Calculated properties

Calculations on the elementary step RuO(CH2CHCHCH2)* → Ru(CH2CHCHCH2)* + O* on O-covered Ru(10-15) with 8.9 preadsorbed O atoms per nm² (slab cell with a surface area of 1.35 nm²) with rev-vdW-DF2 (remark: this method missed its lab check on clean surfaces' barriers; the layer rearranges into a higher form than its reference, and a lower one may exist; the search may have missed a lower arrangement of the layer) yield an intrinsic activation energy of the surface step, from the adsorbed reactant of 1.25 eV and a reverse reaction barrier with respect to separately adsorbed products of 1.35 eV.
Calculations on a Ga atom (bonded to 4 O; 3.53 Å from the defect) at an O vacancy holding one H (charge +1; as H on metal; the missing O was bonded to 1 Ga and 3 Zn; nearest metals Zn at 1.8 Å, Zn at 2.0 Å, Zn at 2.3 Å, Ga at 2.9 Å and Zn at 3.4 Å) in amorphous In-Ga-Zn-O (In:Ga:Zn = 2:1:3) with LAK on r²SCAN geometries (remark: such values missed their lab check; a learned potential made the glass) yield a ⁷¹Ga quadrupolar coupling constant C_Q of 5.4 MHz.
Calculations on Al on Hf's site next to W on Hf's site in monoclinic HfO2 (P21/c) (charge 0, spin 1/2, about C1 symmetry) with DFT-HSE06 yield a N↑ − N↓ summed over all Al atoms of 0.00 electrons, a N↑ − N↓ summed over all Hf atoms of 0.03 electrons, a N↑ − N↓ summed over all O atoms of 0.21 electrons and a N↑ − N↓ summed over all W atoms of 0.75 electrons.
Calculations on the reaction Si-H* + Cu(dmap)2 → Si-Cu(dmap)* + Hdmap (ligand exchange on a hydrogen-ended surface; dmap = 1-dimethylamino-2-propoxo) on Si(100)-(2×1), with one H on each dimer atom (1.18 nm² cell) with r²SCAN+rVV10 (remark: not checked against measurements; a lower path may exist; crowded by its periodic images; the saddle may be that of another motion) yield an activation energy from the adsorbed state of 0.58 eV, a transition-state energy relative to the separated reactants of -0.08 eV and a barrier for the back reaction of the adsorbed products of 0.60 eV.
Calculations on H on O's site in cubic La2O3 (Ia-3) with r²SCAN with HSE06 band edges (remark: a further charge may be stable; this method missed its lab check) yield a maximum stable charge state, q_max of 1 e and a lowest stable net charge of 0.00 e.
Calculations on an N atom (in C8H17CoN2; bonded to 2 C and Co; accepting an H bond from O; one of 2 alike) of the adsorbed product of the step O-H* + Co(iPr-amd)2 → O-Co(iPr-amd)* + HiPr-amd (iPr-amd = N,N'-diisopropylacetamidinato) on low-cristobalite SiO2 (101) facet terminated by single silanols at 4.9/nm² (areal coverage of 0.61 per square nanometer) with PBEsol ΔSCF on r²SCAN+rVV10 geometries (remark: its lab check passed, but had no case like this; the product may have lower forms) yield a binding energy Eb of the nitrogen 1s level with respect to the vacuum level of the surface without adsorbates (calibrated to one measured line) of 403.45 eV.
Calculations on the recoil ejection of O from the surface of bare bixbyite In2O3(111) (outermost O atom held by 3 O-In bonds to the surface, recoil direction 50° from the outward normal with random open azimuth, 1.78 nm² cell, 0 K) with r²SCAN molecular dynamics (remark: not checked against measurements; not converged with the k-mesh; a weaker kick sends it skimming sideways, and might free it in the end) yield a recoil energy at the ejection threshold of 7.64 eV and a minimum recoil energy for ejection over the removal energy at frozen geometry of 1.28.
With optB88-vdW//rev-vdW-DF2, we obtain for the reaction Rh(CH2CHCH2)(CO)2* → Rh(CO)2* + CH2CHCH2* on Rh(100) (remark: this method puts whole depositions too far uphill) a ΔE of reaction with adsorbates at infinite separation of -0.44 eV.
Calculations on an N-vacancy defect near the interface of pseudomorphically strained Al0.5Ga0.5N on GaN(0001) (interface 1: Ga-polar GaN(0001) in contact with Al0.5Ga0.5N, site 6.1 Å into Al0.5Ga0.5N with 2 Al and 2 Ga neighbours) with DFT-HSE06 (remark: one site in one model) yield a net magnetic moment (spin only) in charge state +1 of 0.00 μB and a d(Ga–Ga), shortest across the vacancy in the +1 charge state of 3.08 Å.
Calculations on P on Te's site next to a vacancy of Zn in ZnTe (F-43m) (in its lowest form at each charge) with DFT-HSE06 (remark: not checked against measurements) yield a lowest principal elastic dipole moment at charge -1 and EF = Ev (positive sign: defect expands the lattice) of -7.2 eV, a middle principal elastic dipole moment at charge -1, Fermi level at VBM (sign convention: positive expands the crystal) of -3.4 eV and a maximum eigenvalue of the elastic dipole tensor Pij for q = -1 and EF = E_VBM (positive = expansive) of 0.5 eV.
Calculations on B bound to the Ti vacancy in dititanium nitride (P42/mnm) (B coordinated by 1 N) with RPBE on rescaled r²SCAN geometries (remark: not checked against measurements) yield a binding energy Eb between the vacancy and the B interstitial (zero-point vibrations omitted, positive if binding is favourable) of 0.18 eV and a trapping energy of interstitial boron at the vacancy (positive if trapping is favourable, including r2SCAN zero-point energy) of 0.20 eV.
With r²SCAN+rVV10 on rescaled r²SCAN geometries, we obtain for interstitial Cl in HfC (Fm-3m) (Cl takes a site of C and pushes that atom out, under 1 bar of Cl2, if no compound forms) (remark: not checked against measurements) a log10 of the chlorine solubility (atoms per host atom) at 100 °C of -59.4, a log10 of the chlorine solubility (atoms per host atom) at 400 °C of -34.6 and a log10 of the chlorine solubility (atoms per host atom) at 800 °C of -23.0.